La3Al (I4/mmm), (101) surface | DFT (PBEsol) | WF 2.68 eV
Sc2Co3Si (P63/mmc), (0001) surface | DFT (r2SCAN) | WF 3.34 eV
GeHoPd$_{2}$ (Pnma, orthorhombic), (110) slab | DFT (r2SCAN) | WF 4.21 eV
AlMnZr (Imma, orthorhombic), (103) slab | DFT (r2SCAN) | WF 4.03 eV